Calculated properties

Si(100)-(2×1), with one OH and one H on each dimer, and every OH on the same side of the row, then modified (OH replaced by Cl: 3.4 per nm²), recoil ejection of Cl from the surface, kick along the outward normal to the Cl atom, which has 1 Cl-Si bond to the surface and is outermost, 1.18 nm² cell at 0 K; r2SCAN+rVV10 on r2SCAN geometries (remark: the same calculation in r2SCAN missed its lab check on differences between elements' cohesive energies); vertical dissociation energy for removing a neutral chlorine atom at fixed geometry 4.22 eV